SCAN+rVV10 run on Zr2RhAu6(010) surface (No. 12), thickness t = 7.7 Å finished: density of states within about 0.2 eV of the Fermi level = 0.572 states/eV per atom
r²SCAN+D3(BJ)+SOC run on Ga4NP2As (P3m1), (11-20) surface, 7.4 Å film finished: calculated smallest direct gap = 1.442 eV
DFT-HSE06 run on Ni5Cu4(001) surface (No. 139), thickness t = 3.5 Å (remark: doubtful: the cells may be in different spin or electronic states, so their differences needn't come from the stated change) finished: net magnetic moment = 0.46 μB/atom
OFR2 run on TiW2NbO8 (No. 35) finished: density of states within about 0.4 eV of the Fermi level = 0.333 states/eV per atom